DFT results

According to mBEEF, MoF3 (R-3c) (remark: not the ground state) has a largest spin moment on one atom of 2.653 μB. Experimentally, it has an ordered moment of 3 μB (distorted ReO3 type, for Mo).